Simulation summary

1. non-crystalline In–Ga–Zn oxide with [In]:[Ga]:[Zn] = 10:1:1, In atom (bonded to 5 O; 3.15 Å from the defect) at interstitial H (charge +1; as a hydroxyl; nearest metals In at 2.4 Å, In at 2.6 Å, In at 2.7 Å, In at 2.8 Å and In at 3.1 Å): DFT-r2SCAN (remark: such values missed their lab check, which had only other elements; a learned potential made the glass) quadrupole coupling C_Q of ¹¹⁵In -159 MHz, field-gradient asymmetry η 0.77
2. gallium zinc oxide (amorphous, 2 Ga per 1 Zn), O atom (bonded to 1 Ga and 2 Zn at 1.80 to 1.95 Å), melt-quench model no. 8, without defects: LAK on r2SCAN geometries (remark: such values missed their lab check; a learned potential made the glass) quadrupole coupling C_Q of ¹⁷O 4.44 MHz
3. gas-phase ion-pair formation e⁻ + HfF2(NMe2) → HfF2⁻ + NMe2⁺ (rearranged) + e⁻: PBE0-D3(BJ)//ωB97X-D3(BJ) (remark: not checked against measurements) thermochemical threshold energy at 0 K 9.00 eV
4. InSb (F-43m) at a substitutional Si doping level of 4.5×10²⁰ cm⁻³ (Sb-site dopant fraction x = 3.12%), periodic dopant array, charge state q = 0, cell fixed to the undoped r2SCAN+rVV10 lattice, no SOC: DFT-r2SCAN (remark: not checked against measurements) shift of the valence band edge on doping (aligned at the host's cores) 0.043 eV, spectral weight kept by the valence band edge 99 %, share of the valence band edge on Si 1.5 %, shift of the conduction band edge on doping (aligned at the host's cores) 0.045 eV, spectral weight kept by the conduction band edge 100 %, share of the conduction band edge on Si 1.3 %
5. added boron atom in amorphous Ti60Ni40, in one cell, at the highest saddle of the easiest endless path, with nearby atoms Ni 1.96, Ni 2.10, Ti 2.18, Ti 2.26, Ti 2.28, Ti 2.44, Ti 2.51 Å away: DFT-r2SCAN (remark: a learned potential made the glass) Bader charge of B -1.28 e, rough partial volume of B 9.6 Å³, change in the cell's magnetic moment on adding B 0.28 μB, largest displacement of a host atom (one of Ti) 0.95 Å
6. indium zinc oxide (amorphous, 1 In per 3 Zn), O atom (bonded to 1 In and 3 Zn at 1.95 to 2.14 Å), melt-quench model no. 7, without defects: LAK on r2SCAN geometries (remark: such values missed their lab check; a learned potential made the glass) quadrupole coupling C_Q of ¹⁷O 1.53 MHz
7. Ni2Al3 (space group P-3m1), randomly placed interstitial O atoms, 12.0 per 100 lattice sites, begun near sites of Ni, with those atoms pushed between the sites instead: r2SCAN on PBEsol geometries (remark: not fully relaxed) rough share of the projected density of states at the Fermi level (on Al) 13 %, rough share of the projected density of states at the Fermi level (on Ni) 83 %, rough share of the projected density of states at the Fermi level (on O) 4 %
8. clean Si(001)-2x1 surface whose first and second atomic layers are Ge, reaction SiH3CH3(g) → SiH2CH3* + H* (dissociative adsorption) at the two atoms of one dimer (bare Ge and bare Ge), lateral cell area of 2.36 nm²: r2SCAN+rVV10 (remark: not checked against measurements) adsorption energy before reaction (negative if bound) -0.48 eV, reaction energy (from the separated reactants to the product) -1.59 eV
9. fluorinated (-111)-oriented slab of monoclinic ZrO2 with 18.0 × 10¹⁴ fluorine atoms per cm², ligand transfer F* + AlCl2(CH3) → Cl* + AlFCl(CH3), which hands Cl to a top Zr atom (originally bonded to 5 F and 3 O), A = 1.33 nm² per surface cell: transition-state theory on HSE06-D3(BJ)//r2SCAN+rVV10 (remark: r2SCAN+rVV10 missed its lab check on barriers; a higher saddle may lie on the way; the barrier may be largely the molecule's release from another site; the products lie above the transition state; the starting site has a lower form; the surface is metastable, as it has a lower form) log10 of the rate constant of crossing the barrier in s⁻¹ (from the adsorbed state, 150 °C) 5.5, log10 of the rate constant of crossing the barrier in s⁻¹ (from the adsorbed state, 250 °C) 6.8, log10 of the rate constant of crossing the barrier in s⁻¹ (from the adsorbed state, 350 °C) 7.7
10. initially unpassivated GaAs(110) with bromine adsorbed to an areal density of 17.7 atoms/nm², A = 1.35 nm² per surface cell: r2SCAN+rVV10 (remark: a lower structure may exist; a rebuilt layer, which a real surface needn't reach; this method missed its lab check on level shifts) highest occupied level of the slab's upper half (relative to vacuum) -6.15 eV, lowest unoccupied level of the slab's upper half (relative to vacuum) -4.88 eV
11. fluorite calcium fluoride, Pt at an interstitial site (Pt_i): DFT-r2SCAN (remark: this charge state isn't settled) Bader charge of the Pt atom (defect charge +2) 1.14 e
12. the reaction cyclo[CH(SiI2)CHCHCHCH]* → (Cp)* + SiI2* on Mo/Si-terminated tetragonal MoSi2(110): rev-vdW-DF2 Si-C distance in the transition state (breaking bond) 2.73 Å, magnitude of the transition state's imaginary frequency (rigid slab) 29 cm-1, net Bader charge on the adsorbate in the transition state -1.47 e, zero-point correction to the forward barrier -0.04 eV
13. capacitor at V = 0 (film: wurtzite Al0.67Sc0.33N (0001), both electrodes: TiN (111) with Ti termination), 8 cation planes thick, ordered alloy with zigzag chains of the rarer cation, rock-salt TiN strained to fit the film, abrupt single-domain model, with 1 N removed and 1 O added for each outermost cation at its top interface, polarized toward the top interface: PBEsol on r2SCAN+rVV10 geometries (remark: not checked against measurements; the electrode is strained by up to 5.6%; includes any change in the interface's reconstruction) energy change from the stoichiometric interface (relative to N2 and O2 at 0 K, uncorrected) -2.43 eV per N replaced
14. gas-phase protolysis Ru(C2H5)Cp(CO)2 + H2O2 → Ru(OOH)Cp(CO)2 + C2H6: r2SCAN-D4//ωB97X-D3(BJ) (remark: the same calculation in ωB97M-V missed its lab check on activation energies) transition-state enthalpy at 298 K (relative to the separated reactants, singlet path, step 1 of 2) 139.3 kJ/mol
15. wurtzite CdSe (P63mc) with Al on 2.78% of the Cd sites (4.9×10²⁰ cm⁻³), periodic array of neutral dopants, at the undoped r2SCAN+rVV10 lattice, no spin-orbit coupling: TASK on r2SCAN geometries (remark: not checked against measurements) Fermi level above the conduction band edge (undoped host with as many electrons in rigid bands) 0.955 eV, density of states at the Fermi level (undoped host with as many electrons in rigid bands) 1.1e+21 per eV per cm³
16. product complex of the gas-phase silylation MoHCp(CO)3 + SiH4 → MoH(SiH3)(CO)3 + CpH, spin multiplicity 1: ωB97X-D3(BJ) entropy at 298 K and 1 bar relative to the separated reactants -147.0 J/(mol K), H-Si distance (additional bond between the two reactants) 2.00 Å, H-Si Mayer bond order (additional bond between the two reactants) 0.23, total Hirshfeld charge on the first reactant's atoms 0.08 e
17. cubic diamond (carbon), N–O complex (N_C–O_C), charge 0, spin 1/2, about Cs symmetry, nucleus: O with 2 C at 1.39 Å, part of the defect, 2.01 Å from the atom with the most spin: DFT-HSE06 net p spin on the atom (in its PAW sphere) 0.067 electrons
18. reaction AlH3(N(CH3)3)* → AlH2(N(CH3)3)* + H* on Al-terminated θ-CuAl2(001) precovered with 2.2 hfac per nm², 1.83 nm² cell, hfac: hexafluoroacetylacetonate: harmonic transition-state theory on r2SCAN+rVV10//rev-vdW-DF2 (remark: the same calculation in rev-vdW-DF2 missed its lab check on clean surfaces' barriers; the layer has a lower arrangement that the search missed; counts from the reactant's rearranged layer; the top may be too high, as its layer is in a higher form than the reactant's; the search may have missed a lower arrangement of the layer; may be too fast, as any rise to the separated fragments isn't counted) log10 of the reaction probability per collision from the gas (300 °C, if the layer doesn't block it) 0.0
19. indium zinc oxide (amorphous, 1 In per 5 Zn), Zn atom (bonded to 4 O; 3.40 Å from the defect) at an O vacancy (charge 0; the missing O was bonded to 4 Zn; nearest metals Zn at 1.6 Å, Zn at 1.7 Å, Zn at 1.8 Å, Zn at 2.5 Å and In at 3.0 Å): DFT-r2SCAN (remark: not checked against measurements; a learned potential made the glass; it may ionize in a larger cell; with the core hole its sign may differ) initial-state Zn 1s binding-energy shift (relative to its element's mean in the defect-free film) 0.31 eV, initial-state Zn 1s binding-energy shift (relative to the same atom without the defect) 0.09 eV
20. product complex of the gas-phase ligand exchange Cu(iPr-amd) + AlI3 → CuI + Al(iPr-amd)I2, singlet; iPr-amd: N,N'-diisopropylacetamidinate: ωB97X-D3(BJ) entropy at 298 K and 1 bar relative to the separated reactants -185.6 J/(mol K), Cu-I distance (additional bond between the two reactants) 2.48 Å, Cu-I Mayer bond order (additional bond between the two reactants) 0.68, C-Al distance (additional bond between the two reactants) 2.29 Å, C-Al Mayer bond order (additional bond between the two reactants) 0.14, total Hirshfeld charge on the first reactant's atoms 0.28 e
21. reaction Ir(hfac)(CO)2* → Ir(CO)2* + hfac* on Ir(111) precovered with 5.6 CO per nm², 1.61 nm² cell, hfac: hexafluoroacetylacetonate: RPBE//rev-vdW-DF2 (remark: DFT didn't follow the whole path; the reactant is unbound in this method, so this means little) activation barrier from the adsorbed reactant 0.77 eV
22. m-HfO2, Tc on Hf's site, charge +1, spin 1, about C1 symmetry, nucleus: O with 1 Tc at 1.93 Å and 2 Hf at 2.14 to 2.20 Å, 1.93 Å from the atom with the most spin: DD-PBE0 on HSE06 geometries isotropic ¹⁷O hyperfine coupling a -4.60 MHz, axial ¹⁷O hyperfine coupling b (A∥ = a + 2b) -5.38 MHz, quadrupole coupling eQVzz/h of ¹⁷O -4.27 MHz, net spin on the atom (in its Voronoi cell) 0.083 electrons
23. reconstructed F-terminated amorphous SiO2, one impact of a neutral 5 eV F atom, normal incidence, impact line 0.56 Å from a F atom 1.4 Å below the top and 0.92 Å from a Si atom 2.3 Å below the top, slab at 0 K: DFT-r2SCAN (remark: not checked against measurements; one trajectory, not a mean; a learned potential made the glass) lasting energy change (of the relaxed slab holding the F and whatever left it, at rest, over the untouched slab and the free projectile) -0.65 eV
24. non-crystalline In–Ga–Zn oxide with [In]:[Ga]:[Zn] = 5:1:3, O atom (neighbours Zn at 1.88 Å (which has 3 O), Zn at 2.05 Å (5 O), In at 2.07 Å (4 O); H at 2.26 Å; 2.26 Å from the defect) at an O vacancy with one H 3.8 Å away (charge -1; as H on metal; the missing O was bonded to 1 Ga and 2 Zn; the metals nearest to the vacant site are In at 1.6 Å, In at 1.8 Å, Zn at 1.9 Å, Zn at 3.5 Å and In at 3.6 Å): r2SCAN ΔSCF (remark: not checked against measurements; a learned potential made the glass; it may ionize in a larger cell; metals trap two of the electrons, and in HSE06 such forms are almost never as stable as charge +1; without the cell's charged background, about 0.2 eV higher per unit of positive charge) core-level O 1s binding-energy shift (relative to its element's mean in the defect-free film) -1.43 eV
25. (Mg, Hf)-codoped w-AlN with Mg on 8.33% and Hf on 8.33% of cation sites, biaxially strained (-2%) (0001) film, single Al40Mg4Hf4N48 SQS, coherent polarization reversal through the layered hexagonal phase: DFT-PBEsol (remark: not checked against measurements) switching barrier 439.9 meV per formula unit, energy of the reversed state relative to the start, with the dopants left in place 6.1 meV per formula unit, spontaneous polarization (half the charge switched along c) 134.4 μC/cm²
26. dissociation of MoO2Br2* into MoOBr2* and O* on the Si-terminated Mo3Si(110) surface precovered with 8.9 Si atoms/nm², lateral cell area: 1.35 nm²: optB88-vdW//rev-vdW-DF2 (remark: the same calculation in rev-vdW-DF2 missed its lab check on clean surfaces' barriers) activation barrier from the adsorbed reactant 0.28 eV, energy of the transition state relative to the gas-phase reactant -2.45 eV, energy of the transition state less that on the clean surface, both relative to the gas 0.14 eV
27. H interstitial in amorphous In-Hf-Zn-O (In:Hf:Zn = 3:1:2), 145-atom supercell, sample 6, E_F at the CBM, referenced to ½H2: DFT-HSE06 (remark: a learned potential made the glass; the activation energy is too high, to judge by measurements on In-Ga-Zn oxides; corrected for the glass's own relaxation) lowest formation energy plus long-range migration barrier (charge +1) 0.45 eV
28. hexagonal gallium nitride, W-for-Ga substitution (W_Ga), charge +2, spin 1/2, about Cs symmetry, nucleus: Ga with 4 N at 1.91 to 2.06 Å, 3.2 Å from the atom with the most spin, mean of 2 alike: DFT-HSE06 (remark: the isotropic part lacks core polarization) isotropic ⁶⁹Ga hyperfine coupling a 28.7 MHz, axial ⁶⁹Ga hyperfine coupling b (A∥ = a + 2b) 1.30 MHz
29. non-crystalline In–Ga–Zn oxide with [In]:[Ga]:[Zn] = 1:2:1, O atom (bonded to 1 In and 2 Ga; 3.56 Å from the defect) at an O vacancy holding one H (charge +1; as H on metal; the missing O was bonded to 1 In, 1 Ga and 1 Zn; nearest metals Zn at 2.0 Å, Ga at 2.0 Å, In at 2.9 Å, Ga at 3.1 Å and Ga at 3.2 Å): DFT-r2SCAN (remark: such values missed their lab check; a learned potential made the glass) quadrupole coupling C_Q of ¹⁷O 4.77 MHz, field-gradient asymmetry η 0.08
30. C on N's site with added H near the interface of Al2O3 on GaN(0001), 1.5 Å deep in GaN, interface 1, Ga-face (0001) GaN/Al2O3: DFT-HSE06 (remark: one site in one model; its depth differs with its charge) net spin moment (charge state +2) 0.00 μB
31. thermal ALD of CuAl on Al/Cu-terminated η2-CuAl(001) (axes b < c < a) from Cu(dmap)2, then Al(CH3)2Cl, then H2, doses: 10 Pa for 2 s then 100 Pa for 10 s then 100 Pa for 10 s, with 5 s purges, dmap: 1-dimethylamino-2-propoxide: a mean-field microkinetic model on optB88-vdW//rev-vdW-DF2 (worse than guessing on published processes) (remark: this model missed its lab check; growth from the precursor alone may be false; the precursor already loosens a ligand as it lands; the model has no sink for the precursor's carbon, so any that stays limits growth; saturation is unsure, as dense layers rebuild the surface; self-limited growth, off the film's composition, with solid C favoured) net Al growth per cycle (100 °C) 0.00 atoms/nm², net Cu growth per cycle (100 °C) 0.80 atoms/nm²
32. non-crystalline In–Ga–Zn oxide with [In]:[Ga]:[Zn] = 2:3:1, Ga atom (bonded to 5 O; to 4 O without the defect; 3.73 Å from the defect) at interstitial H (charge +1; as a hydroxyl; nearest metals Ga at 2.5 Å, Ga at 2.6 Å, Ga at 2.6 Å, Zn at 2.7 Å and In at 2.8 Å): DFT-r2SCAN (remark: such values missed their lab check; a learned potential made the glass) quadrupole coupling C_Q of ⁷¹Ga -21.0 MHz, field-gradient asymmetry η 0.84